When an O atom (bonded to 2 In and 1 Ga; 3.44 Å from the defect) at an O vacancy (charge +2; the missing O was bonded to 1 In and 2 Ga; nearest metals In at 2.3 Å, Ga at 2.5 Å, Zn at 2.9 Å, Ga at 3.1 Å and Ga at 3.5 Å) in low-density amorphous structure of InGaZnO4 at 5.53 grams per cubic centimetre is calculated with r2SCAN (remark: such values missed their lab check; a learned potential made the glass), the ¹⁷O QCC (C_Q) is 5.01 MHz and the quadrupolar asymmetry parameter ηQ is 0.53.